Simulation summary

Task: estimate the r²SCAN result for Ge diffusion along the Σ5 (310)[001] symmetric tilt grain boundary in fcc Au (remark: this method missed its lab check).
Answer: migration barrier of the pair of substitutional Ge and a vacancy on Au sites (along [001]) 0.56 eV, migration barrier of the pair of substitutional Ge and a vacancy on Au sites (along [1-30]) 0.56 eV, migration barrier of the Ge interstitial or interstitialcy (along [001]) 0.43 eV and migration barrier of the Ge interstitial or interstitialcy (along [1-30]) 0.83 eV